| Compound | Space group | Case | Functional | Remark | Work function [eV] | expt. |
|---|---|---|---|---|---|---|
| (100)-oriented TiTaSi2 surface | Immm, #71 | film thickness 8.9 Å | DFT (PBE) | - | 4.04 | - |
| (11-20)-oriented hcp Ir surface | P6_3/mmc, #194 | film thickness 8.3 Å | DFT (PBE) | - | 5.03 | Ir (fcc, Fm-3m): work function = 5.3 eV (polycrystal) |
| (010)-oriented marcasite FeTe2 surface | - | film thickness 6.2 Å | DFT (PBE) | doubtful | 4.75 | - |
| (100)-oriented ordered ZrSi0.5Ge0.5 surface | Pmn2_1, #31 | film thickness 9.6 Å | r2SCAN+D3(BJ) | - | 3.50 | - |